When Y6TaO12 [R-3, no. 148] is calculated with DFT-r2SCAN, the largest atomic moment is 0.16 μB, the magnetisation is 0.05 T, the size of the spin polarisation at Fermi level is 100 % and the lead of parallel spins over the best other order is 15 meV per magnetic atom.
We ran DFT-r2SCAN on Ag4Ru4O13 [R-3m, no. 166] (remark: the magnetic order is undecided) and found that its largest atomic moment is 1.31 μB, its magnetisation is 0.18 T, its size of the spin polarisation at Fermi level is 93 % and its lead of parallel spins over the best other order is -39 meV per magnetic atom.
We ran r2SCAN+rVV10 on Ta15Se28 [P321, no. 150] (remark: the magnetic order is undecided) and found that its largest atomic moment is 0.45 μB, its magnetisation is 0.00 T and its size of the spin polarisation at Fermi level is 0.00 %.